Calculated properties

When bixbyite-type Y2O3(111) with 4.6 HCl per nm² adsorbed on the clean surface (surface area of 1.94 nm² per cell) is calculated with r2SCAN+rVV10 (remark: a rebuilt layer, which a real surface needn't reach; from a provisional projection), the mean Cl-Y ICOHP (added Cl bonded to 3 Y) is -2.22 eV and the mean Cl-Y bond order ICOBI (added Cl bonded to 3 Y) is 0.32.